1. DyGe2Pt2 (I4/mmm): r2SCAN+rVV10 maximum plasma frequency over all directions 6.06 eV, plasma frequency spread Δωp (max − min) 1.24 eV
2. Chevrel phase CaMo6Se8: r2SCAN+rVV10 maximum plasma frequency over all directions 1.09 eV, plasma frequency spread Δωp (max − min) 0.01 eV